Simulation summary

[PET-MAD-S 1.6 (machine-learned potential)] MoIr in P-6m2: wavenumber of the lowest-lying optical phonon at the Brillouin zone centre (negative if imaginary) = 138.5 cm⁻¹
[PET-MAD-S 1.6+D3(BJ) (machine-learned potential)] LaFClI in R3m, +1.5% biaxial strain in the (0001) plane: volume = 27.2 Å^3/atom
[G0W0+BSE] RbScO2 in P63/mmc, at 4.5 GPa: lowest direct exciton binding energy = 0.572 eV, real part of the complex refractive index at 589 nm with excitonic effects = 2.025
[OFR2] Ba₂MgAl₇ in P4̄m2: volume = 23.8 Å^3/atom